DFT results

GeSc$_2$SeTe$_3$ in No. 44, at 0.5 GPa by HSE06 -> calculated E$_g$ (direct) 0.881 eV
BaCs$_2$GeI$_6$ in No. 123, at 1.5 GPa by PBE+D3 -> cell volume per atom 48 Å^3/atom